First-principles data

Calculations on a Te substitutional on Ga in GaInO3 II (x_Te = 12.5%) with hybrid DFT (HSE06) yield a calculated gap between filled and empty levels of 0.000 eV.

With DFT (LDA), we obtain for a neutral Te-on-In antisite defect (site 2 of 7) in trigonal GaIn7Se5Te3 [P3m1, No. 156] (48-atom host supercell) a calculated gap between filled and empty levels of 0.031 eV.

With rVV10, we obtain for a neutral missing Mo atom (site 2 of 3) in hexagonal Mo2STe3 [P-6m2, No. 187] (36-atom host supercell) a calculated gap between filled and empty levels of 0.000 eV.

Calculations on a neutral missing Ti atom in tetragonal BaLi2O4Ti [I-42m, No. 121] (32-atom host supercell) with DD-r2SCANH yield a calculated gap between filled and empty levels of 4.170 eV, a net spin moment of the cell of 4 μB and a largest spin moment on one atom of 0.801 μB.

Calculations on Cu8Hg4Sn4Te15I [Cm] with hybrid DFT (HSE06) yield a calculated gap between filled and empty levels of 0.000 eV.

Calculations on a neutral P-on-In antisite defect in orthorhombic Al3AsInP3 [Pmm2, No. 25] (32-atom host supercell) with hybrid DFT (HSE06) (remark: doubtful: the k-points may have missed a band edge, or a crossing of bands) yield a calculated gap between filled and empty levels of 0.493 eV.

With HISS, we obtain for Hg substituting for Al in TiAl2Br8 [C2/c] (1 in 8) a calculated gap between filled and empty levels of 1.726 eV, a net spin moment of the cell of 7 μB and a largest spin moment on one atom of 1.739 μB.

Calculations on a neutral missing Pb atom (site 3 of 3) in triclinic Pb3SSe3Sn [P1, No. 1] (32-atom host supercell) with DFT-PBEsol yield a calculated gap between filled and empty levels of 0.000 eV.

Calculations on a Hg substitutional on Ga (site 1 of 3) in monoclinic AlGa3In4Sb8 [Pm, No. 6] (1 of 6 replaced) with DFT-PBEsol yield a calculated gap between filled and empty levels of 0.000 eV.

With DFT-PBEsol, we obtain for a neutral Mg-on-Te antisite defect in monoclinic Mg2O5Te [C2/c, No. 15] (48-atom host supercell) a calculated gap between filled and empty levels of 0.318 eV.

Calculations on a neutral missing Se atom in monoclinic Ge6S3SeTe2 [Pm, No. 6] (48-atom host supercell) with DFT-PBEsol yield a calculated gap between filled and empty levels of 0.115 eV.

Calculations on a Sr substitutional on La in tetragonal La2O2Pd [I4/mmm, No. 139] (1 of 10 replaced) with hybrid DFT (HSE06) yield a calculated gap between filled and empty levels of 0.000 eV.

With rVV10, we obtain for Ir substituting for Sn in 1T-SnSe2 [P-3m1] (1 in 9) a calculated gap between filled and empty levels of 0.000 eV.

With DFT (LDA), we obtain for an Al substitutional on Hg (site 1 of 5) in monoclinic Hg5Mg2Te7 [Cm, No. 8] (1 of 15 replaced) a calculated gap between filled and empty levels of 0.000 eV.

With revM11, we obtain for a Sn substitutional on Cr in monoclinic CrKO2 [C2/m, No. 12] (1 of 8 replaced) a calculated gap between filled and empty levels of 6.020 eV and a largest spin moment on one atom of 2.950 μB.

Calculations on a Cu substitutional on Ni in rhombohedral F6NiPd [R-3, No. 148] (1 of 4 replaced) with SCAN+rVV10 yield a calculated gap between filled and empty levels of 0.000 eV.